DFT results

- Ba<sub>5</sub>Ta<sub>4</sub>O<sub>15</sub> (P-3m1, trigonal), (10-10)-oriented surface, terminated by a half-occupied layer of O, with Ba<sub>2</sub>TaO<sub>2</sub> beneath, from the bulk band edges: r2SCAN IP 5.63 eV